Calculated properties

Calculations on a random alloy of Y0.1Sc0.9VO4 [I41/a] with r2SCAN meta-GGA yield a formation enthalpy of -3.1 eV/atom.
Calculations on a random alloy of In0.208Al1.792O3 [R-3c] with r2SCAN meta-GGA yield a formation enthalpy of -3.1 eV/atom.
Calculations on the random-alloy phase of Mg0.5Ti0.5B2 [P6/mmm, hexagonal] with r2SCAN meta-GGA yield a formation enthalpy of -0.6 eV/atom.
With r²SCAN+rVV10, we obtain for monoclinic Ge3As2P [C2/m, monoclinic] a formation enthalpy of 0.0 eV/atom.
Calculations on rhombohedral InGeTe2 [R-3m, rhombohedral] with r²SCAN+rVV10 yield a formation enthalpy of -0.2 eV/atom.
With r²SCAN+rVV10, we obtain for AgVO3·H2O [Pnma] a formation enthalpy of -1.5 eV/atom.
Calculations on rhombohedral Sr2PdZn [R3m, rhombohedral] with r²SCAN+rVV10 yield a formation enthalpy of -0.4 eV/atom.
With r2SCAN meta-GGA, we obtain for chalcopyrite InGaP2 [I-42d, tetragonal] a formation enthalpy of -0.4 eV/atom.
With r2SCAN meta-GGA, we obtain for T-La2CuO4 [I4/mmm] a formation enthalpy of -2.8 eV/atom.
Calculations on the random-alloy phase of Fe0.25Bi1.75S3 [P1, triclinic] with r²SCAN+rVV10 (remark: The cell didn't keep the structure that is given, since its atoms moved up to 1.2 Å from their sites, so its values are those of a distorted form) yield a formation enthalpy of -0.4 eV/atom.
Calculations on monoclinic Mn2RhS6 [C2/m, monoclinic] with r²SCAN+rVV10 yield a formation enthalpy of -0.7 eV/atom.
Calculations on a random alloy of Ca3Ge0.095Sn0.905O [Pm-3m] with r2SCAN meta-GGA yield a formation enthalpy of -1.8 eV/atom.
Calculations on trigonal Li2Pt(IO3)6 [P3, trigonal] with r2SCAN meta-GGA yield a formation enthalpy of -0.6 eV/atom.
With r²SCAN+rVV10, we obtain for the random-alloy phase of InN0.022Sb0.978 [F-43m, cubic] a formation enthalpy of -0.2 eV/atom.
With r2SCAN meta-GGA, we obtain for the random-alloy phase of Ta2O4.833Se0.167 [C2/c, monoclinic] a formation enthalpy of -2.9 eV/atom.
With r²SCAN+U+rVV10, we obtain for orthorhombic MnMoTeO6 [P21212, orthorhombic] a formation enthalpy of -1.7 eV/atom.
Calculations on triclinic DyCuW2O8 [P-1, triclinic] with r2SCAN meta-GGA yield a formation enthalpy of -2.5 eV/atom.
With r²SCAN+rVV10, we obtain for the random-alloy phase of PbS0.371Te0.629 [Fm-3m, cubic] a formation enthalpy of -0.5 eV/atom.
Calculations on monoclinic Na3SiSe4 [P21/c, monoclinic] with r²SCAN+rVV10 yield a formation enthalpy of -1.0 eV/atom.
With r²SCAN+U, we obtain for the random-alloy phase of YCo0.25V0.75O3 [Pnma, orthorhombic] a formation enthalpy of -3.1 eV/atom.
Calculations on monoclinic LaCuS2 [P21/c, monoclinic] with r2SCAN meta-GGA yield a formation enthalpy of -1.7 eV/atom.
With r2SCAN meta-GGA, we obtain for the random-alloy phase of CoZr0.5Ga0.5 [Pm-3m, cubic] a formation enthalpy of -0.3 eV/atom.
With r²SCAN+rVV10, we obtain for a random alloy of Ge0.5Sn0.5Se [Pnma] a formation enthalpy of -0.3 eV/atom.
Calculations on the random-alloy phase of Bi1.5Al2.5C3 [R-3m, rhombohedral] with r2SCAN meta-GGA (remark: The cell didn't keep the structure that is given, since its atoms moved up to 2.0 Å from their sites and it was strained by 6%, so its values are those of a distorted form) yield a formation enthalpy of 0.6 eV/atom.
With r²SCAN+rVV10, we obtain for trigonal SbTeBr [P3m1, trigonal] a formation enthalpy of -0.4 eV/atom.
Calculations on the random-alloy phase of BaNb0.75Zr0.25O3 [Pm-3m, cubic] with r2SCAN meta-GGA yield a formation enthalpy of -3.2 eV/atom.
Calculations on rhombohedral CoIn2SnO6 [R3, rhombohedral] with r2SCAN meta-GGA yield a formation enthalpy of -1.7 eV/atom.
Calculations on orthorhombic BiSc6S4 [Cmcm, orthorhombic] with r2SCAN meta-GGA yield a formation enthalpy of -1.7 eV/atom.
Calculations on the random-alloy phase of Nb3In0.75Bi0.25 [Pm-3n, cubic] with r2SCAN meta-GGA yield a formation enthalpy of 0.0 eV/atom.
Calculations on a random alloy of Ge0.75Ag0.25S [Pnma] with r²SCAN+rVV10 (remark: The cell didn't keep the structure that is given, since its atoms moved up to 1.5 Å from their sites and it was strained by 4%, so its values are those of a distorted form) yield a formation enthalpy of -0.2 eV/atom.
Calculations on orthorhombic perovskite YbCrO3 with r2SCAN meta-GGA yield a formation enthalpy of -3.0 eV/atom.
Calculations on tetragonal CdZnSe2 [I-42d, tetragonal] with r²SCAN+rVV10 yield a formation enthalpy of -0.8 eV/atom.